Task: estimate the RPBE ΔSCF on r2SCAN+rVV10 geometries result for an I atom (bonded to H, and to Ni of the surface) of intact adsorbed HI on NiSi(010) (clean surface, Pnma indexing, b = shortest axis) (coverage 0.89 per nm²) (remark: its lab check passed, but had no case like this; the thin slab distorts; the surface is metastable, as it has a lower form; at best metastable, as a reacted form is lower).
Answer: E_B(I 3d5/2) (E_F = 0, calibrated to one experimental line) 620.82 eV

Q: What does RPBE ΔSCF on r2SCAN+rVV10 geometries give for an I atom (bonded to Ti, and to 3 Mo of the surface; one of 2 alike) of intact adsorbed TiI4 on bare Mo(110) slab (coverage 0.89 per nm²) (remark: its lab check passed, but had no case like this; partly dissociated, with a bond stretched by over 18%; at best metastable, as a reacted form is lower)?
A: The E_B(I 3d5/2) (E_F = 0, calibrated to one experimental line) is 620.42 eV.

Q: What does r2SCAN ΔSCF on r2SCAN+rVV10 geometries give for an I atom (bonded to Ti, and to 2 Rh of the surface) of intact adsorbed TiI4 on bare Rh(111) slab (coverage 1.01 per nm²) (remark: its lab check passed, but had no case like this; partly dissociated, with a bond stretched by over 18%; at best metastable, as a reacted form is lower)?
A: The E_B(I 3d5/2) (E_F = 0, calibrated to one experimental line) is 619.82 eV.

Q: What does PBEsol ΔSCF on r2SCAN+rVV10 geometries give for an I atom (in I3Ti; bonded to Ti; one of 3 alike) of reacted TiI4 (split into ClI3Ti (with Cl from the slab, with no bond to the surface) and I (on Si)) on dimerized Si(100) (2×1) with a monolayer of Cl, one on each dimer atom (coverage 0.85 per nm²) (remark: its lab check passed, but had no case like this; other products may be lower; less sure, as electrons probably drifted into a level that the hole pulls down)?
A: The BE(I 3d5/2) relative to E_vac of the surface prior to adsorption (single-line experimental calibration) is 625.42 eV.

Task: estimate the HSE06 ΔSCF on r2SCAN+rVV10 geometries result for an I atom (bonded to Hf; one of 4 alike) of intact adsorbed HfI4 on amorphous SiO2 (OSiMe3: 2.1 nm⁻², OH: 2.1 nm⁻²) (coverage 0.69 per nm²) (remark: its lab check passed, but had no case like this; one small patch, and a learned potential made the glass; the surface is metastable, as it has a lower form).
Answer: BE(I 3d5/2) relative to E_vac of the surface prior to adsorption (single-line experimental calibration) 623.83 eV